Simulation summary

1. Co at the Σ9 (221)[1-10] symmetric tilt grain boundary in fcc Cu, substituting on the most compressed Cu site, one solute atom per 0.77 nm²: DFT (r2SCAN) (remark: this method missed its lab check) solute binding energy relative to a substitutional site in bulk Cu, negative if bound 0.00 eV